Simulation summary

KSc₂₀Se₃₀ in P2/m by r2SCAN => area fraction of the dominant facet family in the Wulff shape 79 %, flatness of the Wulff polyhedron 7.19, elongation of the Wulff shape 1.11, formation energy of a 5-nanometer particle -1.867 eV per atom
GaSi₁₈As₆ in P3̄1m by r2SCAN => area fraction of the dominant facet family in the Wulff shape 77 %, elongation of the Wulff shape 1
UReB₄ in P2/m by r2SCAN (remark: 42% if the elements aren't told apart) => area fraction of the dominant facet family in the Wulff shape 27 %
KTi4O3N2 in P-6m2 by r²SCAN+rVV10 => area fraction of the dominant facet family in the Wulff shape 53 %, elongation of the Wulff shape 1, particle sphericity from the Wulff construction 0.79, formation energy of a 5-nanometer particle -2.335 eV per atom
monoclinic Bi₄Ti₃O₁₂ by r2SCAN => area fraction of the dominant facet family in the Wulff shape 20 %, flatness of the Wulff polyhedron 1.04, elongation of the Wulff shape 1.03
RbHf₇N₈ in R3̄m by r2SCAN => area fraction of the dominant facet family in the Wulff shape 79 %, particle sphericity from the Wulff construction 0.50
Sc₆Sb₅Se in C2/m by r²SCAN+rVV10 (remark: 100% if the elements aren't told apart) => area fraction of the dominant facet family in the Wulff shape 67 %
ZrTiNb2N5 in Cm by r2SCAN (remark: 49% if the elements aren't told apart) => area fraction of the dominant facet family in the Wulff shape 36 %